Calculated properties

a Si vacancy near the interface of SiO2 on Si0.75Ge0.25(110) strained to Si, 8.7 Å into the Si0.75Ge0.25 from interface 1, at a site bonded to 3 Ge + 1 Si; HISS (remark: one site in one model; one charge is only metastable; the same calculation in HSE06 missed its lab check); -1/-2 CTL relative to the Si0.75Ge0.25 VBM: 1.19 eV; -2/-3 CTL relative to the Si0.75Ge0.25 VBM: 1.44 eV